## ALD surface step BH₃* + Cl* → BH₂* + HCl* on Mo(110) with 8.9 nm⁻² of preadsorbed Cl, 1.12 nm² surface supercell
optB88-vdW//rev-vdW-DF2 results
remark: not checked against measurements; the layer rearranges into a higher form than its reference, and a lower one may exist
reaction energy at infinite separation of the adsorbed species: 0.30 eV

## silicon (100)-(2×1) surface in which every dimer carries one OH group and one hydrogen atom (OH always on the same side of the row), reaction O-H* + MoO2Cl2 → O-MoOCl2(OH)*, 1.18 nm² surface unit cell
rev-vdW-DF2//r²SCAN+rVV10 results
remark: not checked against measurements
adsorbed-product state energy with respect to the isolated reactants: -0.82 eV

## H₂O* dissociation to OH* + H* on O/Rh(111) with 7.9 O atoms/nm², 1.01 nm² surface supercell
r²SCAN+rVV10//rev-vdW-DF2 results
remark: not checked against measurements; the layer rearranges into a higher form than its reference, and a lower one may exist; the search may have missed a lower arrangement of the layer; the slab's lower magnetic state isn't used
reaction energy at infinite separation of the adsorbed species: 0.88 eV

## OH(a) → H(a) + O(a) step on a hexagonal MoSi₂(101̄1) slab terminated by Si
r²SCAN+rVV10//rev-vdW-DF2 results
remark: not checked against measurements
reaction energy at infinite separation of the adsorbed species: -0.31 eV

## amorphous HfO₂ film surface with an areal OH density of 6.7/nm², reaction [CH3S]* + Hf(NMe2)4 → NMe2* + [CH3S]Hf(NMe2)3 (Hf(NMe2)4 = tetrakis(dimethylamido)hafnium) at a full inhibitor layer of methanethiol (bound by MeSH + OH* → CH3S* + H2O; 3.3 per nm²), less one molecule per cell,, 1.19 nm² surface unit cell
rev-vdW-DF2//r²SCAN+rVV10 results
remark: not checked against measurements; in the adsorbed product the ligand only bridges to the surface; one patch of a glass that a learned potential made
adsorbed-product state energy with respect to the isolated reactants: -0.82 eV

## decomposition step of surface-bound cyclic C(CC)CHCHC(CH₂)CHCH to cyclic C(CC)CHCHC(CH)CHCH plus adsorbed H on Ru(0001)
optB88-vdW//rev-vdW-DF2 results
remark: not checked against measurements
reaction energy at infinite separation of the adsorbed species: 0.10 eV

## reaction H2* → 2 H* on Mo/N-terminated β-Mo2N(001)
optB88-vdW//rev-vdW-DF2 results
remark: not checked against measurements
reaction energy at infinite separation of the adsorbed species: -0.26 eV

## Al(CH₂CHCH₂)(C₂H₅)₂* dissociation into Al(C₂H₅)₂* and CH₂CHCH₂* on the Al/Ir-terminated IrAl(110) surface
r²SCAN+rVV10//rev-vdW-DF2 results
remark: this method puts whole depositions too far uphill
reaction energy at infinite separation of the adsorbed species: -0.46 eV

## reaction Ir(MeCp)(chd)* + O* → Ir(chd)* + cyclo[C(CH3)(O)CHCHCHCH]* on Ir(211), chd: 1,3-cyclohexadiene
r²SCAN+rVV10//rev-vdW-DF2 results
remark: this method puts whole depositions too far uphill
reaction energy at infinite separation of the adsorbed species: -0.54 eV

## reaction Ta((CH3)3CN)(N(CH3)2)3(NH)* → Ta((CH3)3CN)(N(CH3)2)3* + NH* on N-terminated ε-TaN(10-11)
optB88-vdW//rev-vdW-DF2 results
remark: this method puts whole depositions too far uphill
reaction energy at infinite separation of the adsorbed species: -0.66 eV

## the reaction SiH3CH3* → SiH2CH3* + H* on Si-terminated CoSi2(111)
optB88-vdW//rev-vdW-DF2 results
remark: not checked against measurements
reaction energy at infinite separation of the adsorbed species: -0.78 eV

## SiO₂(101) surface (α-cristobalite) bearing 4.9 OH/nm² as single silanols, reaction O-MoOCl3* + H → O-MoOCl2* + HCl (ligand's removal by a hydrogen atom; following O-H* + MoOCl4 → O-MoOCl3* + HCl; the grafted Mo is bonded to one O of the surface), surface cell area 1.63 nm²
r²SCAN+rVV10 results
remark: not checked against measurements
reaction energy from separated reactants to separated products: -2.14 eV

## the reaction Mo(Cp)* → Mo(cyclo[CCHCHCHCH])* + H* on Si-terminated Mo3Si(110)
RPBE//rev-vdW-DF2 results
remark: this method puts whole depositions too far uphill
reaction energy at infinite separation of the adsorbed species: 0.82 eV

## SiCl₃* -> SiCl₂* + Cl* on RhSi(011) with the MnP structure, Si-terminated, in the b < a < c setting
r²SCAN+rVV10//rev-vdW-DF2 results
remark: not checked against measurements
reaction energy at infinite separation of the adsorbed species: -0.69 eV

## C–H activation step C5H6(a) → C5H5(a) + H(a) on the Al-terminated (110) facet of Al₃Ta
RPBE//rev-vdW-DF2 results
remark: not checked against measurements
reaction energy at infinite separation of the adsorbed species: -0.13 eV

## the reaction Me-amd* → CH3NC(CH2)NCH3* + H* on Si-terminated NiSi2(111), Me-amd: N,N'-dimethylacetamidinate
RPBE//rev-vdW-DF2 results
remark: not checked against measurements
reaction energy at infinite separation of the adsorbed species: 0.44 eV